First-principles data

Compound, Space group, Functional, Reflectance (450 nm) [%], Reflectance (550 nm) [%], Reflectance (633 nm) [%], Reflectance (650 nm) [%]
SrLaIn2, P4/mmm, r2SCAN meta-GGA, 58, 66, 62, 61